Within PBE0-D3(BJ)/SMD//B3LYP-D4, Si–O bond scission by water in the low-k SiOCH cluster model Si(CH3)(OH)2–OSiH3 under aqueous conditions (3 additional explicit water molecules, pure water, associative mechanism) (remark: this method missed its lab check) is found to have a Gibbs energy barrier at 25 °C (largest rise from the reactants or any minimum reached first) of 102.9 kJ/mol and a log10 of the Eyring rate per bond in s⁻¹ (25 °C, in pure water) of -5.2. Within r2SCAN+rVV10, the reaction In(CH3)2* + F* → In vacancy + InF(CH3)2(g) at a top In atom (originally bonded to 3 O and 3 F) on In2O3(111) (bixbyite, Ia-3, fluorinated surface, 3.4 F/nm²) (periodic surface cell, 1.78 nm² in area) (remark: not checked against measurements; a state may be metastable) is found to have a desorption energy of the etch product of 2.53 eV.